According to r²SCAN+rVV10, Br2 Cl1 Cu1 K2 (Cmcm) has a c-axis hole mass m_h,c of 3.8 m_0, a b-axis hole mass m_h,b of 5.1 m_0 and an a-axis hole effective mass of 25 m_0. According to r²SCAN, Al2 Au3 Mg3 (P6₃/mcm) has a CIELAB lightness of 89, an a* coordinate in CIELAB color space of 0.00, a yellowness (b*) of 2 and a C* (CIELAB color) of 2. At the r²SCAN level, Ag6 In1 Mg2 (P4₂/mnm) shows a zz component of the Mg electric-field-gradient tensor in its principal axis system of 0.25 ×10²¹ V/m², an EFG asymmetry parameter η at the Mg site of 0.01, a Mg quadrupolar coupling magnitude of 1.22 MHz, a max. NQR freq. (Mg) of 0.366 MHz, a zz component of the In electric-field-gradient tensor in its principal axis system of 2.05 ×10²¹ V/m² and an EFG asymmetry parameter η at the In site of 0.71. According to r²SCAN, Al1 Ti5 (P6̄2m) has a ΔH_f of -0.16 eV per atom. At the r²SCAN level, ScCo3 (P63/mmc) shows a calculated band gap of 0.00 eV. At the r²SCAN+U+rVV10 level, Ag5 Br8 Cu1 (I4̄) shows a cell volume per atom of 25.6 Å³ per atom. According to r²SCAN+rVV10 shifted to the HSE06 gap, B2 Cl8 Cs1 Rb1 (P3̄) has a RI at 589 nm (polarization ⊥ c) of 1.67 and a refractive index for 589 nm light polarised parallel to the c-axis of 1.66. According to r²SCAN, Ge1 Hg1 Na2 O4 (Pmn2₁) has an occupation n_2p per O atom of 5.1 and a DOS-weighted average of E − E_VBM over occupied O 2p states of -1.63 eV.